r²SCAN+rVV10 predicts that the reaction P-O + HCl → P-Cl + H-O of one molecule with one P-O bond in BPSG with an atomic ratio B:P:Si = 3:2:14 (modeled as Si28B6P4O75) (product of attack on P bonded to 4 O at one representative 1.56 Å bond, leaving O bonded to 1 P and 1 Si, 147° bond angle at that O) (remark: the glass is a bond-switching model) has a P(attacked)–O(leaving) distance of 3.56 Å, a distance between the attacked P and the Cl of the molecule of 2.03 Å, a d(Cl_molecule–H_transferred) of 2.02 Å and a r(leaving O···transferred H) of 0.97 Å.